According to PBEsol on HSE06 geometries, a Cu-for-Zn substitution in wurtzite ZnO (charge +1, spin 1, about C1 symmetry, nucleus: Zn with 4 O at 1.95 to 2.05 Å, 3.22 Å from the atom with the most spin) has a quadrupole coupling eQVzz/h of ⁶⁷Zn of 13.9 MHz and a net spin on the atom (in its Voronoi cell) of 0.010 electrons.